Simulation summary

1. Si (silicon), pair made of substitutional antimony and substitutional tellurium, M_tot = 0 μ_B at q = +3, M_tot = 1 μ_B at q = +2: DD-r²SCAN (remark: the pair isn't bound at some charges; such values missed their lab check) emission width at 0 K (electron capture at charge +3) 0.10 eV
2. monoclinic hafnia (No. 14), pair made of hafnium-site titanium and interstitial nitrogen, M_tot = 1 μ_B at q = 0, M_tot = 0 μ_B at q = -1: HISS (remark: one charge is never the lowest (negative U); the host also self-traps holes; such values missed their lab check) emission width at 0 K (hole capture at charge -1) 0.59 eV
3. AlN (aluminum nitride), pair made of aluminum-site gallium and the nitrogen vacancy, M_tot = 0 μ_B at q = +1, M_tot = 1 μ_B at q = 0: HISS (remark: such values missed their lab check) emission width at 0 K (electron capture at charge +1) 0.51 eV, emission width at 0 K (hole capture at charge 0) 0.53 eV
4. ordered Hf₀.₅Zr₀.₅O₂ (No. 7), oxygen-site carbon, 2Hf+2Zr-coordinated O site (mean 2.19 Å), net spin polarization 1 μB in the +5 charge state and 0 μB in the +4 charge state: HISS (remark: it has rearranged away from the named sites; one charge is never the lowest (negative U); an unsure charge correction; a lower structure may be missing; such values missed their lab check) emission width at 0 K (electron capture at charge +5) 0.68 eV
5. 4H-SiC (P63mc), As on Si's site next to Cl on C's site, on the hexagonal site of C and the hexagonal site of Si, net spin 0 μB at charge 0 and 1 μB at charge -1: r2SCAN (remark: a lower electronic state was found; depends on the cell's size; one charge would lose its carrier to a band; such values missed their lab check) emission width at 0 K (hole capture at charge -1) 0.37 eV
6. alpha-aluminum oxide (No. 167), pair made of aluminum-site gallium and interstitial hydrogen, M_tot = 1 μ_B at q = -2, M_tot = 0 μ_B at q = -3, metastable state at q = -2: HISS (remark: it has rearranged away from the named sites; the pair isn't bound at some charges; such values missed their lab check) emission width at 0 K (hole capture at charge -3) 0.84 eV